| compound | symmetry | functional | result |
|---|---|---|---|
| AlGaY$_{4}$Zn$_{2}$ | R-3m | r2SCAN | unscreened plasma energy of the conduction electrons 3.14 eV; minimum unscreened ħω_p over polarizations 3.09 eV; lowest plasmon excitation energy 13.26 eV; percentage of solar radiation absorbed by an opaque slab 45 %; VLT (10 nm film) 19 %; width of the hyperbolic region 0.00 eV |
| GaNiPtY | P6$_{3}$mc | r2SCAN | unscreened plasma energy of the conduction electrons 4.85 eV; minimum unscreened ħω_p over polarizations 4.09 eV; lowest plasmon excitation energy 3.47 eV; photon-energy span of the clear window above the plasmon 0.00 eV; −Re(ε)/Im(ε) at a wavelength of 633 nm 0.39; percentage of solar radiation absorbed by an opaque slab 38 % |
| AsNi$_{9}$Ti$_{2}$ | P4/mmm | r2SCAN | unscreened plasma energy of the conduction electrons 1.92 eV; minimum unscreened ħω_p over polarizations 1.17 eV; lowest plasmon excitation energy 15.74 eV; −Re(ε)/Im(ε) at a wavelength of 633 nm 0.07; percentage of solar radiation absorbed by an opaque slab 37 %; VLT (10 nm film) 13 % |
| IrLa$_{2}$Te | R-3m | r2SCAN+rVV10 | unscreened plasma energy of the conduction electrons 3.65 eV; minimum unscreened ħω_p over polarizations 3.52 eV; lowest plasmon excitation energy 12.31 eV; percentage of solar radiation absorbed by an opaque slab 61 %; VLT (10 nm film) 36 %; width of the hyperbolic region 0.00 eV |
| HfPdPtZn | I-4m2 | r2SCAN | unscreened plasma energy of the conduction electrons 2.32 eV; minimum unscreened ħω_p over polarizations 1.33 eV; lowest plasmon excitation energy 13.44 eV; percentage of solar radiation absorbed by an opaque slab 45 %; VLT (10 nm film) 21 %; width of the hyperbolic region 0.00 eV |
| IrLa$_{2}$ | P-3m1 | r2SCAN+rVV10 | unscreened plasma energy of the conduction electrons 3.69 eV; lowest plasmon excitation energy 10.65 eV; −Re(ε)/Im(ε) at a wavelength of 633 nm 0.49; percentage of solar radiation absorbed by an opaque slab 47 %; VLT (10 nm film) 47 %; width of the hyperbolic region 0.00 eV |
| La2Pd4Sb3P | P-4m2 | r2SCAN | unscreened plasma energy of the conduction electrons 3.72 eV; minimum unscreened ħω_p over polarizations 2.52 eV; lowest plasmon excitation energy 14.59 eV; percentage of solar radiation absorbed by an opaque slab 46 %; VLT (10 nm film) 29 %; width of the hyperbolic region 0.00 eV |
| Ni$_{3}$Sc$_{4}$Si | Pmm2 | r2SCAN | unscreened plasma energy of the conduction electrons 3.35 eV; minimum unscreened ħω_p over polarizations 1.61 eV; lowest plasmon excitation energy 14.44 eV; −Re(ε)/Im(ε) at a wavelength of 633 nm 0.19; percentage of solar radiation absorbed by an opaque slab 41 %; VLT (10 nm film) 28 % |
| Ba$_{3}$Bi$_{4}$Rh$_{2}$ | C2/m | r2SCAN+rVV10 | unscreened plasma energy of the conduction electrons 2.23 eV; minimum unscreened ħω_p over polarizations 1.06 eV; lowest plasmon excitation energy 10.58 eV; percentage of solar radiation absorbed by an opaque slab 52 %; VLT (10 nm film) 35 %; width of the hyperbolic region 0.00 eV |
| Cu$_{2}$LiP$_{2}$ | I4/mmm | r2SCAN | unscreened plasma energy of the conduction electrons 4.90 eV; minimum unscreened ħω_p over polarizations 4.84 eV; lowest plasmon excitation energy 18.43 eV; percentage of solar radiation absorbed by an opaque slab 55 %; VLT (10 nm film) 51 %; width of the hyperbolic region 0.00 eV |
| La$_{4}$Ni$_{3}$Ru | Pmm2 | r2SCAN | unscreened plasma energy of the conduction electrons 3.46 eV; minimum unscreened ħω_p over polarizations 2.30 eV; lowest plasmon excitation energy 10.27 eV; −Re(ε)/Im(ε) at a wavelength of 633 nm 0.11; percentage of solar radiation absorbed by an opaque slab 38 %; VLT (10 nm film) 18 % |
| Sc6Cu5In | Cmmm | r2SCAN | unscreened plasma energy of the conduction electrons 3.91 eV; minimum unscreened ħω_p over polarizations 3.66 eV; lowest plasmon excitation energy 12.91 eV; −Re(ε)/Im(ε) at a wavelength of 633 nm 0.06; percentage of solar radiation absorbed by an opaque slab 45 %; VLT (10 nm film) 44 % |